{"compound": "solid Mg2(dmamp)2(acac)2", "system": "molecular crystal, space group P-1, 1 formula unit per primitive cell", "method": "rev-vdW-DF2", "d_avg(Mg–O) [Å]": 2.002, "d_avg(Mg–N) [Å]": 2.269, "mean bridged Mg-Mg distance [Å]": 3.025, "minimum intermolecular H–H distance [Å]": 2.14, "shortest intermolecular oxygen–hydrogen contact distance [Å]": 2.53, "minimum intermolecular C–C distance [Å]": 3.37}